{"compound": "low-density amorphous InGaZnO₄ (5.53 g/cm³)", "system": "O atom (bonded to 1 In and 2 Ga; 3.84 Å from the defect) at interstitial H (charge +1; as a hydroxyl; nearest metals Zn at 2.5 Å, Ga at 2.7 Å, In at 2.8 Å, Zn at 2.9 Å and Zn at 3.0 Å)", "method": "r2SCAN", "remark": "not checked against measurements; a learned potential made the glass; without the cell's charged background, about 0.2 eV higher per unit of positive charge; with the core hole its sign may differ", "initial-state O 1s binding-energy shift (relative to its element's mean in the defect-free film) [eV]": 0.33, "initial-state O 1s binding-energy shift (relative to the same atom without the defect) [eV]": 0.02}